PtGa2 on a 6H-SiC(0001) substrate was studied in DFT (r2SCAN), where its interface energy equals 1.68 J/m².